- InGaAl2O6 (R3m), Zn substituting for Ga, 1 in 4: PBEsol total spin magnetic moment of the cell 1 μ_B, largest on-site spin moment 0.261 μ_B
- LiMgInO3 (Imm2), N substituting for O (site 3 of 3), 1 in 15: WC total spin magnetic moment of the cell 1 μ_B, largest on-site spin moment 0.679 μ_B
- Cs2SeF2Cl4 (I4/mmm, #139), neutral interstitial Cl, 36-atom host supercell: LDA total spin magnetic moment of the cell 1 μ_B, largest on-site spin moment 0.490 μ_B
- Cs2LiMnH6 (P-3m1, #164), O on the H site, with 16.7% oxygen: TASK total spin magnetic moment of the cell 3 μ_B, largest on-site spin moment 3.064 μ_B
- CaSeO3 (calcium selenite) (P21/c, #14), In on the Se site, substituted fraction x = 1/8: PBEsol total spin magnetic moment of the cell 1 μ_B, largest on-site spin moment 0.314 μ_B
- rutile SnO2 (P42/mnm), Na substituting for Sn, 25% Na: TASK total spin magnetic moment of the cell 3 μ_B, largest on-site spin moment 0.740 μ_B
- Ca2NiTe4O10Cl2 (P-1), neutral Cl interstitial, 38-atom cell: MS-B86bl total spin magnetic moment of the cell 3 μ_B, largest on-site spin moment 1.589 μ_B
- Mg2ScVO6 (R3, #146), neutral missing Sc atom, 40-atom host supercell: PBEsol total spin magnetic moment of the cell 3.001 μ_B, largest on-site spin moment 0.488 μ_B
- Ga2AlBP4 (P3m1, #156), neutral P-on-Al antisite defect, 32-atom host supercell: LDA (remark: doubtful) total spin magnetic moment of the cell 0.000 μ_B
- MgTl2Cl4 (C2/m, #12), O on the Cl site (2-fold site), with 5% oxygen: OFR2 total spin magnetic moment of the cell 1.001 μ_B, largest on-site spin moment 0.285 μ_B
- BaAg2IrF8 (P2/m, #10), neutral Li interstitial defect, 36-atom host supercell: HSEsol total spin magnetic moment of the cell 2 μ_B, largest on-site spin moment 0.608 μ_B
- stannite-type Cu2HgSiTe4, W on the Hg site, substituted fraction x = 1/4: PBEsol (remark: doubtful: the moment doesn't fit the electron count, so bands are partly filled on this k-mesh) total spin magnetic moment of the cell 1.642 μ_B, largest on-site spin moment 0.823 μ_B
- orthorhombic perovskite strontium hafnate (Pnma, #62), vanadium on the Sr site, substituted fraction x = 1/8: LDA+U total spin magnetic moment of the cell 3 μ_B, largest on-site spin moment 2.677 μ_B
- cubic indium germanate, Au on the Ge site, substituted fraction x = 1/8: PBEsol+D3(BJ) total spin magnetic moment of the cell 0.999 μ_B, largest on-site spin moment 0.343 μ_B
- CuBS2 (I-42d, #122), Ru on the Cu site, substituted fraction x = 1/10: LDA total spin magnetic moment of the cell 1 μ_B, largest on-site spin moment 0.561 μ_B
- InGa3P2As2 (Amm2, #38), Sn on the As site, substituted fraction x = 1/8: LDA (remark: doubtful) total spin magnetic moment of the cell 0.000 μ_B, largest on-site spin moment 0.000 μ_B
- Rb2NiS2 (Immm, #71), As on the S site, with 12.5% arsenic: r²SCAN total spin magnetic moment of the cell 1 μ_B, largest on-site spin moment 0.333 μ_B
- HfGeN2O (Cm, #8), C on the N site (next to 2 Ge and 1 Hf), substituted fraction x = 1/14: r²SCAN+rVV10 total spin magnetic moment of the cell 1 μ_B, largest on-site spin moment 0.552 μ_B
- TlP5 (thallium pentaphosphide) (Pmc21, #26), Si on the P site (site 4 of 8), substituted fraction x = 1/20: optB86b-vdW (remark: doubtful) total spin magnetic moment of the cell 0.335 μ_B, largest on-site spin moment 0.066 μ_B
- NiAlS2 (I-42d, #122), Pt on the Ni site, with 25% platinum: LAK total spin magnetic moment of the cell 4 μ_B
- InGa6AlN8 (P3m1, #156), neutral missing Ga atom (site 1 of 6), 48-atom host supercell: r²SCAN+D4 (remark: doubtful: the moment doesn't fit the electron count, so bands are partly filled on this k-mesh) total spin magnetic moment of the cell 2.84 μ_B, largest on-site spin moment 0.693 μ_B
- triclinic CaGe2O5, B on the Ge site (site 1 of 3), substituted fraction x = 1/8: r²SCAN total spin magnetic moment of the cell 1 μ_B, largest on-site spin moment 0.514 μ_B
- VTaO4 (C2/m), neutral Ta-on-V antisite, 36-atom cell: PBEsol (remark: doubtful: it relaxed to a cell whose proportions differ from the given one's by over 8%) total spin magnetic moment of the cell 11.83 μ_B, largest on-site spin moment 1.645 μ_B
- SrAg6F8 (R-3, #148), neutral missing Ag atom, 30-atom host supercell: r²SCAN total spin magnetic moment of the cell 1 μ_B, largest on-site spin moment 0.183 μ_B